Simulation summary

r2SCAN-L gives ScCu2 (space group P6/mmm) a mean density of states in a window of roughly ±0.2 eV centred on E_F of 0.722 states/eV per atom and an avg. Fermi velocity v_F of 4.544 10⁵ m/s.
PBEsol predicts that W3Te (space group Pm-3n) (cell parameters taken from Nb3Te) has a mean density of states in a window of roughly ±0.2 eV centred on E_F of 0.684 states/eV per atom.
MS-B86bl gives RhSn2 (space group Fm-3m) (cell parameters taken from PtSn2) a mean density of states in a window of roughly ±0.2 eV centred on E_F of 0.412 states/eV per atom and an avg. Fermi velocity v_F of 8.114 10⁵ m/s.
HSEsol gives L10 AuCu (uniaxial [110] strain of +2%) (remark: doubtful: it relaxed to a cell whose proportions differ from the given one's by over 8%) a mean density of states in a window of roughly ±0.2 eV centred on E_F of 0.216 states/eV per atom, an avg. Fermi velocity v_F of 11.72 10⁵ m/s, an E_strain of 2.421 meV atom⁻¹ and a σ_uniaxial (tensile > 0) of 2.413 GPa.
optB88-vdW gives ZrCr2Mn (space group F-43m) (cell parameters taken from TiCr2Mn) a mean density of states in a window of roughly ±0.2 eV centred on E_F of 0.678 states/eV per atom, an avg. Fermi velocity v_F of 4.063 10⁵ m/s and a largest single-site spin moment (m_max) of 0.000 μ_B.
rMS-RPBEl gives CaMg2Pt2 (space group I4/mmm) (cell parameters taken from CaMg2Au2) a mean density of states in a window of roughly ±0.2 eV centred on E_F of 0.369 states/eV per atom.
r2SCAN+rVV10 predicts that HfTiSi (space group P-62m) has a mean density of states in a window of roughly ±0.2 eV centred on E_F of 0.461 states/eV per atom.
HSE06 gives LaNiIn2Si (space group Imm2) a mean density of states in a window of roughly ±0.2 eV centred on E_F of 0.205 states/eV per atom.
optB88-vdW gives GaAl3N2As2 (space group P3m1) a mean density of states in a window of roughly ±0.2 eV centred on E_F of 0.083 states/eV per atom.
HISS+SOC predicts that white tin (Sn) (uniaxial [110] strain of +3%) has a mean density of states in a window of roughly ±0.2 eV centred on E_F of 0.418 states/eV per atom and an avg. Fermi velocity v_F of 14.23 10⁵ m/s.
r²SCAN predicts that Ti3C (space group R-3c) (cell parameters taken from Ti3O) has a mean density of states in a window of roughly ±0.2 eV centred on E_F of 0.682 states/eV per atom.
r2SCAN+D3(BJ)-ATM+SOC predicts that Ru2Ga3 (space group I4/mmm) (uniaxial [100] strain of +1.5%) has a mean density of states in a window of roughly ±0.2 eV centred on E_F of 0.342 states/eV per atom, an E_strain of 2.217 meV atom⁻¹ and a σ_uniaxial (tensile > 0) of 3.424 GPa.